DFT (PBEsol) run on (100)-oriented tetragonal TaMoO4 surface (I41md, #109), 3.4 Å film finished: surface energy per unit area = 1.5 J/m2
DFT (PBEsol) run on CaF2 (Fm-3m), Zn substituting for Ca, 1 in 8 finished: ΔE_sub = 5.5 eV
r2SCAN+D3(BJ)-ATM run on hexagonal SrHfCu4Al2 (P-6m2, #187), point defect Hf_Cu[0] (11-fold site), 32-atom cell finished: density of states within about 0.4 eV of the Fermi energy = 0.508 states/eV per atom
TM run on NaO3 (Imm2) finished: computed bandgap energy = 0.0 eV